Calculated properties

formula	symmetry	system	functional	remark	result
Cs3BrI2	P4/mmm	-	PBEsol	-	second-order elastic constant C13 7.14 GPa; second-order elastic constant C33 27.00 GPa; second-order elastic constant C44 6.91 GPa
CrMoN2	Cm	(100) biaxial strain, ε = +1.2%	SCAN	doubtful: the cells may differ in a second way, such as a distortion that only some of them made, so their differences needn't come from the stated change	electronic density of states near the Fermi level (within about 0.4 eV) 0.492 states/eV per atom
ordered Cd0.5Mg0.5S0.5Se0.5	P3m1	-	r²SCAN	-	cell volume per atom 25.7 A^3/atom
diamond (C)	-	(001) biaxial strain, ε = +1.5%	PBEsol	-	strain energy per atom 8.943 meV/atom; mean in-plane stress σ∥ (positive = tensile) 16.65 GPa
Ca2SbH	P-6m2	at p = 6 GPa	r²SCAN	-	average electron effective mass 1.07 m0
Ta2O4S	C2/m	-	SevenNet-0 (machine-learned potential)	-	cell volume per atom 21.3 A^3/atom
Fe2CoPd5	P4/mmm	(100) biaxial strain, ε = -1.5%	EAM (force field)	-	cell volume per atom 13.5 A^3/atom
2H-Au	-	(11-20) biaxial strain, ε = +0.8%	PBE+D3	-	min. optical phonon freq. at Γ (imag. as negative) 25.93 1/cm
ordered W0.5Mo0.5O3	Pmma	-	PBE	doubtful: it includes the strain energy of another functional's geometry	ΔHf -2.01 eV atom⁻¹
ordered Hf0.5Ti0.5TaSi2	Pmmm	at p = 5 GPa	PBE	-	electronic density of states near the Fermi level (within about 0.2 eV) 0.452 states/eV per atom
ScYN2	C2/m	-	PET-OMAD-S (machine-learned potential)	-	modulus of rigidity (Hill average) 132.0 GPa; Hill Young's modulus EH 314.7 GPa
TiTa3Co8	P3m1	+0.75% strain applied along the [0001] axis	LDA	-	cell volume per atom 11.8 A^3/atom
NbW	Cmmm	at p = 12 GPa	PBE	-	a 3.180 Å; cell parameter along the b axis 4.485 Å; cell parameter along the c axis 4.532 Å; mass per unit volume 14.22 g/cc; average distance from each atom to its closest neighbor 2.749 Å; minimum first-shell coordination distance d_min of Nb 2.749 Å
BiSbS3	C2/m	-	PBE+D3(BJ)	-	cell volume per atom 24.0 A^3/atom
MnFe2Pt3Ni6	Pmm2	-	PBE	-	net magnetic moment μ 1.21 μ_B/atom
NbMoSe3Te	P3m1	-	rev-vdW-DF2	-	ΔHf -0.63 eV atom⁻¹